First-principles data

Ni2CoMg5O8 in P4/mmm by AM05 (remark: not the ground state) -> DOS within ~0.4 eV of EF 0.456 states/eV per atom, spin polarization near EF -46.78 %, largest single-site spin moment (m_max) 2.228 μ_B
beta-Pt3Nb by HSE03 -> DOS within ~0.4 eV of EF 0.367 states/eV per atom
Al5Cu6Ta in Cmmm, biaxial ε∥ = +0.8%, (001) plane by DFT (r2SCAN) -> DOS within ~0.4 eV of EF 0.369 states/eV per atom, strain energy Es 0.488 meV atom⁻¹, average of the two in-plane principal stresses (tension taken as positive) 0.644 GPa
InCo2Sr2 in Immm, ferromagnetic configuration by hybrid DFT (HSE06) -> DOS within ~0.4 eV of EF 0.398 states/eV per atom, spin polarization near EF -4.93 %, largest single-site spin moment (m_max) 2.143 μ_B
Ru6Al4SiGe in C2/m, -0.5% uniaxial strain along [100] by WC -> DOS within ~0.4 eV of EF 0.566 states/eV per atom
Co6Mn3CrNb2 in C2/m by DFT (r2SCAN) -> DOS within ~0.4 eV of EF 0.462 states/eV per atom, spin polarization near EF 68.47 %, largest single-site spin moment (m_max) 3.479 μ_B
FeKO3 in Pm-3m, uud state by DFT-PBEsol -> DOS within ~0.4 eV of EF 0.620 states/eV per atom, spin polarization near EF -10.39 %, largest single-site spin moment (m_max) 2.404 μ_B, energy relative to the FM-initialized state 151.3 meV per Fe atom
NiCo7Ge4 in C2/m by DFT (r2SCAN) -> DOS within ~0.4 eV of EF 0.774 states/eV per atom, spin polarization near EF -38.12 %, largest single-site spin moment (m_max) 1.631 μ_B
Ni2SiS4 in Fd-3m by MVS -> DOS within ~0.4 eV of EF 0.800 states/eV per atom
Ba5SrLa2In8 in I4/mmm by vdW-DF -> DOS within ~0.4 eV of EF 0.724 states/eV per atom
Hg2V in I4/mmm by DFT-PBEsol -> DOS within ~0.4 eV of EF 0.783 states/eV per atom, largest single-site spin moment (m_max) 0.285 μ_B
Rh4NiAgAl6 in C2/m by DFT (r2SCAN) -> DOS within ~0.4 eV of EF 0.383 states/eV per atom, arithmetic mean of the Voigt and Reuss shear moduli 59.59 GPa, Hill-averaged Young's modulus 161.4 GPa, polycrystalline Poisson's ratio ν (Hill average) 0.354, polycrystalline longitudinal sound velocity 5.893 km s⁻¹, shear sound speed (polycrystalline) 2.799 km s⁻¹
Hf3CN2 in C2/m, C2/m atomic arrangement with 50% mixed pairs by DFT-PBEsol -> DOS within ~0.4 eV of EF 0.256 states/eV per atom
Pb7Si4C3 in R3m by DFT (r2SCAN) -> DOS within ~0.4 eV of EF 0.285 states/eV per atom
USb2 in P4/nmm by AM05 -> DOS within ~0.4 eV of EF 2.194 states/eV per atom, largest single-site spin moment (m_max) 1.804 μ_B; vs measured: ordered moment 1.9 μB (ZrSiS type, for U)
Ni2CaSb2O4Se2 in I4/mmm, -2.4% axial strain in the [110] direction by r²SCAN+rVV10 -> DOS within ~0.4 eV of EF 0.476 states/eV per atom, strain energy Es 5.563 meV atom⁻¹, axial stress under uniaxial loading (tensile positive) -4.301 GPa
CaCu2O3 in Pmmn by MGGAC -> DOS within ~0.4 eV of EF 0.282 states/eV per atom
Fe3SnTe2 in P63/mmc by hybrid DFT (HSE06) -> DOS within ~0.4 eV of EF 0.246 states/eV per atom, spin polarization near EF -24.97 %, largest single-site spin moment (m_max) 3.198 μ_B
Bi2Ti3ScP2 in P3m1, P3m1 atomic arrangement with 26% mixed pairs by r²SCAN+SOC (remark: doubtful: a label or description may not fit the structure that was computed) -> DOS within ~0.4 eV of EF 0.611 states/eV per atom, relative energy vs. the P3m1 ordering with 24% heteroatomic pairs -1.323 meV atom⁻¹
Fe13Ge3 in Pm-3m, +1.5% axial strain in the [111] direction by DFT-PBEsol -> DOS within ~0.4 eV of EF 0.966 states/eV per atom, spin polarization near EF -4.49 %, largest single-site spin moment (m_max) 2.488 μ_B, strain energy Es 2.522 meV atom⁻¹, axial stress under uniaxial loading (tensile positive) 4.789 GPa
Co2Zr2HfSc2 in P1, +1% axial strain in the [100] direction by DFT-PBEsol (remark: doubtful: the average over energy may be far from the value at the Fermi level itself, and can even change the other way) -> DOS within ~0.4 eV of EF 1.131 states/eV per atom
Pb2TeSe in Ima2, on the lattice of In2TeSe by vdW-DF-cx -> DOS within ~0.4 eV of EF 0.340 states/eV per atom
Os2FeZrB2 in Cmmm, 120° spin spiral by DFT (LDA) -> DOS within ~0.4 eV of EF 0.800 states/eV per atom, largest single-site spin moment (m_max) 0.785 μ_B
CdErCsTe3 in Cmcm, +1.5% axial strain in the [001] direction by DFT-PBEsol -> DOS within ~0.4 eV of EF 0.866 states/eV per atom, spin polarization near EF -73.66 %, largest single-site spin moment (m_max) 2.619 μ_B, strain energy Es 1.196 meV atom⁻¹, axial stress under uniaxial loading (tensile positive) 0.677 GPa